First-principles data

We ran PBE0-D3(BJ)//ωB97X-D3(BJ) on gaseous Mn(EtCp)2⁻ (singlet, anion of: bis(ethylcyclopentadienyl)manganese) and found that its electronic energy of the quintet relative to the singlet is 0.30 eV.